[r²SCAN] GaGe6Sb (I-42m, tetragonal): modulus of rigidity (G) = 46 GPa, elastic modulus = 111 GPa
[r²SCAN] SrPtSb (P-6m2): photon-energy span of the optically clear window above the lowest-lying plasmon mode = 0.00 eV, hyperbolic window width ΔE = 0.00 eV, CIELAB chroma = 11, lightness L* = 71, a* (+ red, − green) = 11, color coordinate b* = 2
[r2SCAN+rVV10] BiNa4Cs5 (P4/m, tetragonal), wavelength: 555, thickness: 200: a* (+ red, − green) = -7, color coordinate b* = -4, CIELAB chroma = 8, flat-surface absorptance averaged over the solar spectrum = 62 %, visible light transmission (VLT) at 200 nm film thickness = 0.00 %, hyperbolic window width ΔE = 0.00 eV
[r2SCAN, with independent particles] HfSc2C2O (P-3m1, trigonal): imaginary part of the film's refractive index at 248 nm = 1.61, n (film, λ = 248 nm) = 2.51
[r2SCAN, from the optical spectrum] Zr3GeO (Cmcm, orthorhombic): Drude plasma frequency = 3.01 eV
[r2SCAN+U] Cu2NiTiO4 (Pbcm): bulk modulus B_0 = 154 GPa
[Boltzmann equation in the hybrid HSE06+D3] Al2Mg2S5 (P-3m1, trigonal), temperature: 300: orientationally averaged κ_ph at T = 300 K from the BTE with HSE06 force constants = 11.88 W/m-K, lowest directional lattice thermal conductivity at 300 K from the Boltzmann transport equation with HSE06 = 2.18 W/m-K, max/min LTC anisotropy at 300 K (DFT-HSE06 + BTE) = 7.68, HSE06-BTE average phonon linewidth normalized by frequency at 300 K = 1.20 %, proportion of lattice thermal conductivity due to interband phonon tunnelling at 300 K (Boltzmann transport, HSE06) = 2.00 %
[r²SCAN] SnTiO3 (R3m, rhombohedral): net magnetization = 0.00 μB/atom
[r²SCAN] GaGe4As (P3m1, trigonal): formation energy per atom = -0.12 eV per atom
[r2SCAN+U] Ni3O4 (Cmmm, orthorhombic): bulk modulus B_0 = 165 GPa
[r2SCAN+rVV10] Bi3TlTe2I6 (Pc, monoclinic): formation energy per atom = -0.47 eV per atom
[r²SCAN] Ga3AsS3 (Pmm2, orthorhombic): modulus of rigidity (G) = 27 GPa, elastic modulus = 68 GPa
[PBEsol] SrAg4Au (P-6m2), (11-21) surface: surface energy per unit area = 0.91 J/m²
[r²SCAN] GaPbSbO6 (P42nm, tetragonal): formation energy per atom = -1.50 eV per atom
[r2SCAN+rVV10] In3As2P (I-4m2, tetragonal): formation energy per atom = -0.35 eV per atom
[HSE06] BeB4S7 (C2, monoclinic), temperature: 300: κ_ph at 300 K along the most thermally conductive direction, from the BTE at the HSE06 level = 51.04 W/m-K, average lattice thermal conductivity without isotope scattering at 300 K from the Boltzmann transport equation using HSE06 = 47.76 W/m-K, fraction of the scattering of heat-carrying phonons arising from four-phonon (4ph) processes in an HSE06 Boltzmann transport calculation at 300 K = 2.3 %, phonon MFP at 50% of cumulative κ_L at 300 K from the HSE06 Boltzmann transport equation = 193.3 nm, lattice thermal conductivity along the a axis at 300 K from the Boltzmann transport equation with HSE06 = 44.31 W/m-K, κ_lat along the b axis at 300 K from the phonon Boltzmann equation in HSE06 = 44.85 W/m-K
[r²SCAN] strontium ferrate(VI) (I41/a, tetragonal): maximum local moment m_max = 1.27 Bohr magnetons, magnetization = 0.00 T, energy of the lowest non-ferromagnetic order relative to the ferromagnetic state = -10 meV per magnetic atom
[r²SCAN] AgMgAs (F-43m, cubic), without spin polarization: density = 5.54 g cm⁻³, cohesive energy = 2.87 eV per atom, DOS at the Fermi level = 0.002 per eV per atom
[r2SCAN+U] V2TiO6 (P21, monoclinic) (remark: the magnetic order is undecided): maximum local moment m_max = 0.82 Bohr magnetons, magnetization = 0.26 T, energy of the lowest non-ferromagnetic order relative to the ferromagnetic state = 0.0 meV per magnetic atom
[r2SCAN+DMFT at 600 K with a fixed double counting] Mn3Te (P-1, triclinic), double counting: fixed, bands: r2scan, kelvin: 600: relative change in resistivity for a tenfold reduction in the assumed scattering rate = 1 %, S²σ (paramagnetic, DMFT, T = 600 K) = 0.1 μW/(cm K²), electronic thermal conductivity κ_e in the paramagnetic state at 600 K from DMFT = 4.9 W/m-K
[HSE06] ordered Ge0.5Si0.5As (R3m, rhombohedral): computed band-gap energy = 0.62 eV
[r²SCAN] VCr2MnAl (R3m), (10-14) surface (remark: may be polar): surface energy per unit area = 2.23 J/m²
[HSE06, on the structure from r2SCAN+rVV10] TiTeSe2O8 (C2/c, monoclinic): ε_∞ (HSE06) = 4.18
[r2SCAN+rVV10] ScCuCsTe3 (Cmcm, orthorhombic), (0 1 0)-oriented surface: workfunction = 2.24 eV